DFT results

Crystal  Symmetry  System  Functional  Remark  Result
ordered Ti2Mo0.5W0.5SeTe5  Cm  -3% uniaxial strain along [010]  r²SCAN+rVV10  -  density of states within about 0.4 eV of the Fermi level 0.683 states/eV per atom; energy relative to the unstrained cell 6.113 meV/atom; uniaxial stress, positive in tension -2.535 GPa
CoPdZrSi2  C2  -  r²SCAN  -  density of states within about 0.4 eV of the Fermi level 0.575 states/eV per atom; energy relative to the I-4m2 order -30.05 meV/atom
HfTiZr2Ta4Ge4  P4mm  +1% uniaxial strain along [100]  PBEsol  -  density of states within about 0.4 eV of the Fermi level 0.530 states/eV per atom; energy relative to the unstrained cell 0.385 meV/atom; uniaxial stress, positive in tension 0.607 GPa
Nb3VO8  Pmmm  -  PBEsol  -  density of states within about 0.4 eV of the Fermi level 0.502 states/eV per atom; spin polarisation near the Fermi level 38.72 %; largest spin moment on one atom 1.630 μB
Na3Tl3Ga2N6  P-6  on the lattice of Na3In3Ga2N6  revTPSS  -  density of states within about 0.4 eV of the Fermi level 0.441 states/eV per atom
TiCo6Ge6  P6/mmm  -0.75% uniaxial strain along [0001]  vdW-DF  -  density of states within about 0.4 eV of the Fermi level 0.911 states/eV per atom; energy relative to the unstrained cell 0.467 meV/atom; uniaxial stress, positive in tension -1.813 GPa
La4SbSe2S  Fmmm  -  PBEsol  -  density of states within about 0.4 eV of the Fermi level 0.535 states/eV per atom
Pt3TiTeSe7  Cm  +1.6% biaxial strain in the (001) plane, other dimensions held  rev-vdW-DF2  -  density of states within about 0.4 eV of the Fermi level 0.306 states/eV per atom; energy relative to the unstrained cell 3.236 meV/atom; mean in-plane stress, positive in tension 1.492 GPa
HfAlNbN3  P-3m1  P-3m1 order with 33% unlike pairs  WC  -  density of states within about 0.4 eV of the Fermi level 0.256 states/eV per atom
Cu6SnO8  Fm-3m  at 1.5 GPa  BLYP  -  density of states within about 0.4 eV of the Fermi level 0.443 states/eV per atom
ordered Ta0.5Nb0.5C  P2/m  P4/mmm order  optB88-vdW  -  density of states within about 0.4 eV of the Fermi level 0.346 states/eV per atom
YNi4B  P6/mmm  +1% biaxial strain in the (0001) plane, other dimensions held  LDA  -  density of states within about 0.4 eV of the Fermi level 0.611 states/eV per atom
CoAsS  P2_1/c  -  PBEsol  -  density of states within about 0.4 eV of the Fermi level 0.164 states/eV per atom
LaNi2C4  I4_1/amd  on the lattice of LaNi2O4  rMS-RPBEl  -  density of states within about 0.4 eV of the Fermi level 0.216 states/eV per atom
Pu3Al  P4mm  +3.6% biaxial strain in the (001) plane, other dimensions held  r²SCAN  -  density of states within about 0.4 eV of the Fermi level 1.442 states/eV per atom; largest spin moment on one atom 4.704 μB
Pd8Sn3Pb  Pm  -3% uniaxial strain along [100], other dimensions held  PBEsol  -  density of states within about 0.4 eV of the Fermi level 0.365 states/eV per atom; energy relative to the unstrained cell 10.13 meV/atom; uniaxial stress, positive in tension -6.850 GPa
La3TiAl2O9  P-3m1  +1.5% biaxial strain in the (11-20) plane  r²SCAN  -  density of states within about 0.4 eV of the Fermi level 0.133 states/eV per atom; spin polarisation near the Fermi level 73.55 %; largest spin moment on one atom 0.732 μB; energy relative to the unstrained cell -3.745 meV/atom; mean in-plane stress, positive in tension 3.461 GPa
Ba2AgB2O6  C2/m  -  WC  -  density of states within about 0.4 eV of the Fermi level 0.117 states/eV per atom
Hf2WSi3C6  P3m1  -  TASK  -  density of states within about 0.4 eV of the Fermi level 0.161 states/eV per atom
Co2Cu2In2BiSb  P1  P1 order with 50% unlike pairs  PBEsol  -  density of states within about 0.4 eV of the Fermi level 0.602 states/eV per atom; energy relative to the Pm order -4.107 meV/atom
ordered Sr0.5Ca0.5Pt3In2  P6/mmm  -  HSE06  doubtful  density of states within about 0.4 eV of the Fermi level 0.198 states/eV per atom
Ba3CrN3  Cmcm  -  HSE06  -  density of states within about 0.4 eV of the Fermi level 0.315 states/eV per atom
Au9InSn2  P-6m2  +1.5% biaxial strain in the (0001) plane  r²SCAN  -  density of states within about 0.4 eV of the Fermi level 0.330 states/eV per atom; mean in-plane stress, positive in tension 0.645 GPa
TaNb2MoS8  P-6m2  +3% uniaxial strain along [1-100]  r²SCAN+D3(BJ)  -  density of states within about 0.4 eV of the Fermi level 0.510 states/eV per atom; energy relative to the unstrained cell 8.774 meV/atom; uniaxial stress, positive in tension 5.001 GPa
Hf9Cd3CN2  P-3m1  on the lattice of Ti9Cd3CN2  PBEsol  -  density of states within about 0.4 eV of the Fermi level 0.436 states/eV per atom
Al9Y3N2  P-3m1  -  MS-B86bl  -  density of states within about 0.4 eV of the Fermi level 0.439 states/eV per atom
VMoP2  P-3m1  -  PBEsol  -  density of states within about 0.4 eV of the Fermi level 0.508 states/eV per atom; highest zone-centre vibration of the computed cell 453.4 cm⁻¹; energy relative to the P63/mmc order 32.88 meV/atom
AsS2  P4_2nm  -  TASK  -  density of states within about 0.4 eV of the Fermi level 0.187 states/eV per atom
Ti6P3Se4S2  C2/m  on the lattice of Hf6P3Se4S2  BEEF-vdW  -  density of states within about 0.4 eV of the Fermi level 0.530 states/eV per atom
Cs2PbCrCl6  Fm-3m  no spin  LDA  -  density of states within about 0.4 eV of the Fermi level 0.903 states/eV per atom
Ta3VMn4Co8  Pm-3m  +1.5% biaxial strain in the (111) plane  AM05  -  density of states within about 0.4 eV of the Fermi level 0.855 states/eV per atom; spin polarisation near the Fermi level 12.12 %; largest spin moment on one atom 3.296 μB
Th3P4-type La3Te4  -  +2% uniaxial strain along [110]  OFR2  doubtful: the result may owe much to the strain of another method's geometry  density of states within about 0.4 eV of the Fermi level 0.831 states/eV per atom